## delafossite CuFeO2 (R-3m)
DFT-HSE06 results
spin magnetic moment of Fe: 4.06 μB
measured: ordered moment 4.4 μB (delafosite, for Fe)